Simulation summary

α-cristobalite SiO2(101) with 4.9 single silanols per nm², band of the antisymmetric deformation of CH3 bonded to N (12 modes per cell) at the reacting site after the step Hf-O-H* + Hf(NMe2)4 → Hf-O-Hf(NMe2)3* + HNMe2 (earlier: HfCl4 binds at O-H and loses Cl as HCl, then H2O replaces the grafted group's Cl with OH, releasing HCl (three times)), 1.6 nm² cell
functional: rev-vdW-DF2
remark: such values missed their lab check in r2SCAN+rVV10; the product may have lower forms
harmonic wavenumber (intensity-weighted mean): 1438 cm-1

ferroelectric orthorhombic HfO2, nearest-neighbor Ta_{Hf}–H_{i} pair, charge -2, C1 symmetry, local vibrational mode: the 2nd highest of 3
functional: r2SCAN meta-GGA
harmonic wavenumber: 1333 cm-1
harmonic wavenumber (D in place of the defect's H): 968 cm-1